DFT results

In-Zn-O in the amorphous phase (In:Zn at. ratio 1:1), O atom (bonded to 2 In and 2 Zn; 3.53 Å from the defect) at an O vacancy with one H 3.6 Å away (charge -1; as H on metal; the missing O was bonded to 1 In and 3 Zn; the metals nearest to the vacant site are In at 2.0 Å, Zn at 2.1 Å, In at 2.4 Å, In at 2.6 Å and Zn at 3.1 Å) | DFT (r2SCAN) (remark: such values missed their lab check; a learned potential made the glass; it may ionize in a larger cell; metals trap two of the electrons, and in HSE06 such forms are almost never as stable as charge +1) | ¹⁷O QCC (C_Q) 2.14 MHz | quadrupolar asymmetry 0.09
amorphous InGaZnO_x (In/Ga/Zn molar ratio 4/1/1), O atom (bonded to 2 In and 1 Ga; 2.85 Å from the defect) at interstitial H (charge -1; as H on metal; nearest metals Zn at 1.7 Å, In at 1.8 Å, Ga at 2.8 Å, In at 3.3 Å and In at 3.4 Å) | HSE06 on r2SCAN geometries (remark: such values missed their lab check; a learned potential made the glass; usually not the lowest form at this charge) | ¹⁷O QCC (C_Q) 5.17 MHz
Ga-Zn-O in the amorphous phase (Ga:Zn at. ratio 1:1), O atom (of a hydroxyl; neighbours Ga at 1.89 Å (which has 4 O), Ga at 1.92 Å (4 O); H at 0.982 Å; 0.98 Å from the defect) at interstitial H (charge +1; as a hydroxyl; nearest metals Ga at 2.4 Å, Ga at 2.5 Å, Ga at 2.6 Å, Zn at 2.9 Å and Zn at 3.1 Å) | DFT (r2SCAN) (remark: such values missed their lab check; a learned potential made the glass; includes a lasting rearrangement of the glass) | ¹⁷O QCC (C_Q) 7.16 MHz | quadrupolar asymmetry 0.69
amorphous InGaZnO_x (In/Ga/Zn molar ratio 2/1/1), O atom (of a hydroxyl; neighbours Zn at 2.02 Å (which has 4 O), In at 2.11 Å (6 O); H at 0.973 Å; 0.97 Å from the defect) at interstitial H (charge -1; as a hydroxyl; nearest metals Zn at 2.6 Å, Ga at 2.7 Å, In at 2.7 Å, In at 2.7 Å and Zn at 3.1 Å) | HSE06 on r2SCAN geometries (remark: such values missed their lab check; a learned potential made the glass; it may ionize in a larger cell; metals trap two of the electrons, and in HSE06 such forms are almost never as stable as charge +1; the sign means little, as η is near 1) | ¹⁷O QCC (C_Q) 6.47 MHz | quadrupolar asymmetry 0.93